DFT results

## Cs2ZnSnTe3Se in Cm
DFT (PBEsol) results
bulk modulus K: 18 GPa

## Ta3V3RhNi in R3
DFT (r2SCAN) results
bulk modulus K: 222 GPa

## Zr3Co2PdAl3 in P-62m
MACE-MPA-0 (machine-learned potential) results
bulk modulus K: 138 GPa

## LiYS2 in R-3m
DFT (PBEsol) results
bulk modulus K: 52 GPa

## Zr4N5 in I4/m
DFT (PBEsol) results
bulk modulus K: 217 GPa

## WC-type ZrTe
DFT (PBEsol) results
bulk modulus K: 105 GPa

## Pt4Ag5 in I4/mmm
PET-OMAD-S (machine-learned potential) results
bulk modulus K: 168 GPa

## NbCoSi in F-43m
MACE-MPA-0 (machine-learned potential) results
bulk modulus K: 196 GPa

## TiCu2Ni3 in Imm2
DFT (PBEsol) results
bulk modulus K: 194 GPa

## Ga2Te5 in C2/m
PET-OMAD-S+D3(BJ) (machine-learned potential) results
bulk modulus K: 34 GPa

## ordered Zr0.5Ti1.5WSi2 in Amm2
PET-OMAD-S (machine-learned potential) results
bulk modulus K: 175 GPa

## LaBiO2Se in P21/m
SevenNet-l3i5 (machine-learned potential) results
bulk modulus K: 69 GPa

## AgInSn in F-43m
WC results
bulk modulus K: 63 GPa

## CsAgCdTe2 in I-4m2
DFT (PBEsol) results
bulk modulus K: 24 GPa

## Co3PdFe in Cmcm
MACE-MPA-0 (machine-learned potential) results
bulk modulus K: 167 GPa

## Cs2LiSb in Cmcm
PET-MAD-S 1.6 (machine-learned potential) results
bulk modulus K: 12 GPa

## V3Cr3W2 in C2
SevenNet-l3i5 (machine-learned potential) results
bulk modulus K: 239 GPa

## MgYPd5AsP in P4mm
MACE-MPA-0 (machine-learned potential) results
bulk modulus K: 115 GPa

## Mo6Ag in Fmmm
PET-OMAD-S (machine-learned potential) results
bulk modulus K: 229 GPa

## CuAg3Al3 in R3
PET-MAD-S 1.6 (machine-learned potential) results
bulk modulus K: 91 GPa

## Zr4Zn6Al3Sn3 in Fmmm
SevenNet-l3i5 (machine-learned potential) results
bulk modulus K: 85 GPa

## ZrInSb2 in Amm2
MACE-MPA-0 (machine-learned potential) results
bulk modulus K: 67 GPa

## Nb4NiPt in P4mm
DFT (PBEsol) results
bulk modulus K: 206 GPa

## LaRhSiN in P4/nmm
SevenNet-l3i5 (machine-learned potential) results
bulk modulus K: 146 GPa

## ScTa8 in I4/mmm
PET-OMAD-S (machine-learned potential) results
bulk modulus K: 148 GPa

## CaMgPt2Al2 in P-3m1
DFT (PBEsol) results
bulk modulus K: 79 GPa

## Ir8Rh2Co in C2/m
MACE-MPA-0 (machine-learned potential) results
bulk modulus K: 379 GPa

## CaHfN2 in R-3m
SevenNet-0 (machine-learned potential) results
bulk modulus K: 137 GPa

## Mg8PdAu2 in Immm
PET-OMat-S (machine-learned potential) results
bulk modulus K: 59 GPa

## PdCu3Ga3 in P63/m
PET-OMAD-S (machine-learned potential) results
bulk modulus K: 117 GPa

## PtPdTe2Se2 in Pc
DFT (PBEsol) results
bulk modulus K: 104 GPa

## NiAgCu3 in R3m
PET-OMat-S (machine-learned potential) results
bulk modulus K: 138 GPa